Simulation summary

When the surface dissociation step N₂(ad) → 2 N(ad) on rhodium(111) is calculated with RPBE//rev-vdW-DF2 (remark: not checked against measurements), the surface reaction energy ΔE, each adsorbate in its own cell is 0.13 eV.
When the reaction SiMe3(NHSiMe3) → hmds* + H* (by N-H scission, opening one of the surface's Si-O bonds; SiMe3(NHSiMe3) = hexamethyldisilazane) on non-crystalline SiO₂ with 4.1 surface OH groups per square nanometer (simulation cell cross-section 1.45 nm²) is calculated with HSE06-D3(BJ)//r2SCAN+rVV10 (remark: not checked against measurements; one patch of a glass that a learned potential made; the slab has a lower form), the ΔE_r for forming the adsorbed products from the non-interacting reactants is -0.69 eV.
We ran optB88-vdW//r2SCAN+rVV10 on the reaction [C4H10O3P]H* + HfCl4 → [C4H10O3P]HfCl3* + HCl at a full inhibitor layer of butylphosphonic acid (bound by BuPO3H2 + OH* → PC4H10O3* + H2O; 4.5 per nm²), less one molecule per cell, on monoclinic ZrO₂(1̄11), hydroxylated (4.5 bridging OH per nm²) (simulation cell cross-section 1.33 nm²) (remark: not checked against measurements; a chelated product may be lower; the reference layer relaxed to a lower form) and found that its ΔE, separated reactants → separated products is -1.00 eV.
When the reaction PhPO3H2 → C6H6O3P* + H* (by C-H scission; PhPO3H2 = phenylphosphonic acid) on bare Ru(0001) (1.01 nm² cell) is calculated with rev-vdW-DF2//r2SCAN+rVV10 (remark: not checked against measurements), the ΔE_r for forming the adsorbed products from the non-interacting reactants is -3.08 eV.